DFT results

850 °C-grown Si_(1−x)Ge_x:Be (x = 10%, Be concentration 10^20.2 cm⁻³) by VASP (PBEsol) => log₁₀(p/cm⁻³) 18.73, log10 of the compensating charge density in cm⁻³ 15.99, dopant chemical potential relative to saturation 0.556 eV
40% AlSb-alloyed GaSb:Be (N_Be = 10^19.65 cm⁻³, T_growth = 700 °C, anion share = 0.5) by HSE (33% exact exchange) defect energies in mass action => log₁₀(p/cm⁻³) 19.65, log10 of the compensating charge density in cm⁻³ 14.84, log10 of the solubility limit in cm⁻³ 19.49, dopant chemical potential relative to saturation 0.0686 eV